Compound & Symmetry & Method & Mean clamped-ion dielectric constant & n$_∞$ (orientational average) \\
\hline
ordered LiIn$_{0.5}$Ga$_{0.5}$S$_{1.5}$Se$_{0.5}$ & P1, No. 1 & r2SCAN+D3(BJ)-ATM & 4.792 & 2.189 \\